Simulation summary

formula & symmetry & theory & energy relative to the most stable decomposition products [meV atom⁻¹] \\
\hline
AgPtAuO$_{2}$ & P2/m & r²SCAN & 46 \\